DFT results

MgInB2O6 (space group R-3) by DFT-r2SCAN => avg. spin mag. moment per O (own + induced) 0.17 μB
TcKRbBr6 (space group P-31c) by r2SCAN+rVV10 => avg. spin mag. moment per Tc (own + induced) 3 μB
Sc4Co2RuGa (space group R-3m) by DFT-r2SCAN => avg. spin mag. moment per Co (own + induced) 0.82 μB
EuKPS4 (space group Pnma) by r2SCAN+U => avg. spin mag. moment per Eu (own + induced) 6.98 μB
V2CrO6 (space group Pc) by r2SCAN+U => avg. spin mag. moment per Cr (own + induced) 3 μB
MnGaTeO6 (space group C2/c) by r2SCAN+U => avg. spin mag. moment per Mn (own + induced) 4 μB
Ti2Pt2GaAl (space group P-6m2) by DFT-r2SCAN => avg. spin mag. moment per Ti (own + induced) 0.56 μB
RbYVCl6 (space group P-31c) by r2SCAN+U+rVV10 => avg. spin mag. moment per V (own + induced) 3 μB
Rb2VF6 (space group Immm) by r2SCAN+U => avg. spin mag. moment per V (own + induced) 1 μB
AgGdBaSe2S (space group Cmcm) by r2SCAN+rVV10 => avg. spin mag. moment per Gd (own + induced) 7 μB
NiFeZrSi2 (space group I-4m2) by DFT-r2SCAN => avg. spin mag. moment per Fe (own + induced) 1.2 μB
RhGeO4 (space group I41md) by DFT-r2SCAN => avg. spin mag. moment per Rh (own + induced) 0.99 μB
Sr2PtInO6 (space group Fm-3m) by DFT-r2SCAN => avg. spin mag. moment per Pt (own + induced) 0.88 μB
KTl2MnBr6 (space group P-1) by r2SCAN+U+rVV10 => avg. spin mag. moment per Mn (own + induced) 4 μB
NaCrSe2 (space group R-3m) by DFT-r2SCAN => avg. spin mag. moment per Cr (own + induced) 3 μB
NiRhIr (space group C2/m) by DFT-r2SCAN => avg. spin mag. moment per Ni (own + induced) 0.67 μB, avg. spin mag. moment per Rh (own + induced) 0.37 μB
MoInCa2O6 (space group P2_1/c) by r2SCAN+U => avg. spin mag. moment per Mo (own + induced) 1 μB
Fe2MnF8 (space group I-42m) by r2SCAN+U => avg. spin mag. moment per Mn (own + induced) 5 μB, avg. spin mag. moment per Fe (own + induced) 5 μB
Cr2NbP (space group Cmcm) by DFT-r2SCAN (remark: With all its spins parallel, the crystal lies 92 meV per spin above this order in r2SCAN, which is far less than in the model. So its spins don't follow the model, and none of these values can be relied on) => avg. spin mag. moment per Cr (own + induced) 2.18 μB
Zr3VRu4 (space group P4/mmm) by DFT-r2SCAN => avg. spin mag. moment per V (own + induced) 1.13 μB
CsMgMnBr5 (space group C2/c) by r2SCAN+U+rVV10 => avg. spin mag. moment per Mn (own + induced) 5 μB
VZn2 (space group I4/mmm) by DFT-r2SCAN (remark: With all its spins parallel, the crystal lies 141 meV per spin above this order in r2SCAN, which is far less than in the model. So its spins don't follow the model, and none of these values can be relied on) => avg. spin mag. moment per V (own + induced) 1.66 μB
VMg3O4 (space group P2/c) by DFT-r2SCAN => avg. spin mag. moment per V (own + induced) 2.84 μB
MnAsS (space group Pmn2_1) by DFT-r2SCAN => avg. spin mag. moment per Mn (own + induced) 3.8 μB
MnBiRbTe3 (space group P2_1/m) by DFT-r2SCAN => avg. spin mag. moment per Mn (own + induced) 4.85 μB
OsGdSr2O6 (space group C2/m) by DFT-r2SCAN => avg. spin mag. moment per Gd (own + induced) 6.97 μB, avg. spin mag. moment per Os (own + induced) 2.86 μB
C3H7CoNO7 (space group P212121) by r2SCAN+U+rVV10 => avg. spin mag. moment per Co (own + induced) 3 μB
BiMnK (space group P4/nmm) by DFT-r2SCAN => avg. spin mag. moment per Mn (own + induced) 4.74 μB
Ti3Mn3Ge2Si (space group P-62m) by DFT-r2SCAN => avg. spin mag. moment per Mn (own + induced) 2.54 μB
LiCrVP2O8F2 (space group P1) by r2SCAN+U => avg. spin mag. moment per Cr (own + induced) 3 μB, avg. spin mag. moment per V (own + induced) 1 μB
FeF4 (space group P21/c) by r2SCAN+U+rVV10 => avg. spin mag. moment per Fe (own + induced) 4 μB
TiBeLa3S7 (space group P6_3) by DFT-r2SCAN => avg. spin mag. moment per Ti (own + induced) 0.48 μB